First-principles data

Crystal  Space group  System  Method  Remark  Result
Na3InCl6  R-3  neutral vacant sodium site (site 2 of 2), 30-site supercell  PBEsol+D3(BJ)  -  cell spin magnetic moment 1 Bohr magnetons; maximum site-projected spin moment 0.179 Bohr magnetons
(100) KNa2VO4 surface  I-42m  d_slab = 8.6 Å  DFT-r2SCAN  -  calculated electronic band gap 3.86 eV
RbLaSe2  R-3m  (11-20) surface, 8.8 Å film  DFT-r2SCAN  -  E_vac − E_VBM 4.53 eV
(010) La3Pd3Ge surface  Imm2  d_slab = 8.6 Å  DFT-HSE06  doubtful: it includes the strain energy of another functional's geometry  γ_surf 1.04 J m⁻²
(100) CsCaMnCl6 surface  C2  d_slab = 10.4 Å  r2SCAN+rVV10  -  maximum site-projected spin moment 3.767 Bohr magnetons
LaAg2Al2  P4/nmm  -  PET-MAD-S 1.6 (machine-learned potential)  -  wavenumber of the lowest-lying optical phonon at the Brillouin zone centre (negative if imaginary) 65.00 cm⁻¹
(10-11) Zr3O2 surface  R-3c  d_slab = 9.2 Å  DFT-r2SCAN  -  DOS within ~0.2 eV of EF 0.549 states/eV per atom
(11-20) MgLaPd4In2 surface  R-3m  d_slab = 11.3 Å  HSEsol  -  workfunction 3.97 eV